| Crystal | Space group | Method | Result |
|---|---|---|---|
| WO₂(TeO₃) | Cc | r2SCAN meta-GGA | field gradient Vzz (W) -27.9 ×10²¹ V/m²; field gradient's asymmetry (W) 0.48; field gradient Vzz (Te) -45.4 ×10²¹ V/m²; field gradient's asymmetry (Te) 0.27 |
| Pd₂Ag₅Al | Pbam | r2SCAN meta-GGA | field gradient Vzz (Pd) 4.75 ×10²¹ V/m²; field gradient's asymmetry (Pd) 0.59; quadrupole coupling size (Pd) 75.8 MHz; highest NQR line (Pd) 21.4 MHz; field gradient Vzz (Al) 2.66 ×10²¹ V/m²; field gradient's asymmetry (Al) 0.51 |